First-principles data

At the RPBE//rev-vdW-DF2 level, Mo(321): MoO(acac)* -> MoO* + acac* (acac: acetylacetonate) (remark: the barrier may be far too high, as the path may not begin at the reactant's lowest pose; no saddle, as the path falls straight to the products) shows an energy of the highest point on the proposed path relative to the adsorbed reactant of 1.25 eV. At the RPBE//rev-vdW-DF2 level, the reaction CHCCH* → CHC* + CH* on Ru(10-11) (remark: no saddle, as the path falls straight to the products) shows an energy of the highest point on the proposed path relative to the adsorbed reactant of 0.77 eV. According to optB88-vdW//rev-vdW-DF2, *AlH(CH3)2 → *AlH(CH3) + *CH3 on the Al-terminated (110) facet of Al3Ti (remark: the same calculation in rev-vdW-DF2 missed its lab check; no saddle was found on the path; the top lies below the separated reactants or products) has an energy of the highest point on the proposed path relative to the adsorbed reactant of 0.00 eV and an E_max(proposed path) − E(gas-phase reactant) of -1.43 eV. At the rev-vdW-DF2 level, Cl atom transfer from adsorbed SiHCl to the Si-terminated C54-TiSi2(111) surface, leaving SiH* (remark: this method missed its lab check; no saddle, as the path falls straight to the products) shows an energy of the highest point on the proposed path relative to the adsorbed reactant of 0.51 eV. At the r2SCAN+rVV10//rev-vdW-DF2 level, the reaction Co(cyclo[C(CHCH3)CHCHCHCH])(EtCp)* → Co(EtCp)* + cyclo[C(CHCH3)CHCHCHCH]* on Al/Co-terminated CoAl(110) (remark: the same calculation in rev-vdW-DF2 missed its lab check; the energy of spin polarization is rev-vdW-DF2's; may be too high, as its change with spin is borrowed; no saddle, as the path falls straight to the products; the slab's lower magnetic state isn't used) shows an energy of the highest point on the proposed path relative to the adsorbed reactant of 0.07 eV. At the rev-vdW-DF2 level, the dissociation of SiHI* into SiI* and H* on Si-terminated hexagonal MoSi2(10-11) (remark: this method missed its lab check; the surface itself rearranges; no saddle was found on the path) shows an energy of the highest point on the proposed path relative to the adsorbed reactant of 0.12 eV. According to RPBE//rev-vdW-DF2, the dissociation of adsorbed AlH3Cl into adsorbed AlH3 and Cl on the Al/Ni-terminated NiAl(110) surface (remark: no saddle was found on the path; the top lies below the separated reactants or products) has an energy of the highest point on the proposed path relative to the adsorbed reactant of 0.71 eV. According to optB88-vdW//rev-vdW-DF2, the reaction Al(CH3CH(CH2)CH3)2(EtCp)* → Al(CH3CH(CH2)CH3)2* + (EtCp)* on Al-terminated RuAl(100) (remark: the same calculation in rev-vdW-DF2 missed its lab check; no saddle, and the path may rise further; the top lies below the separated reactants or products) has an energy of the highest point on the proposed path relative to the adsorbed reactant of 0.05 eV and an E_max(proposed path) − E(gas-phase reactant) of -2.07 eV.